Computed values

r2SCAN ΔSCF on r2SCAN+rVV10 geometries run on amorphous Al2O3 surface at a coverage of 7.2 F atoms per nm², surface Al atom (bonded to F and 4 O, and to F of the adsorbate; 1.8 Å below the adsorbate-free surface's top heavy atom) beside intact adsorbed CHF3, coverage 0.90 per nm² (remark: its lab check passed, but had no case like this; one small patch, and a learned potential made the glass; the surface is metastable, as it has a lower form) finished: Al 2p3/2 relative binding energy (substrate line set to zero) = 0.99 eV, initial-state contribution to the Al 2p3/2 core-level shift relative to the substrate peak = 0.76 eV, final-state contribution to the Al 2p3/2 core-level shift relative to the substrate peak = 0.23 eV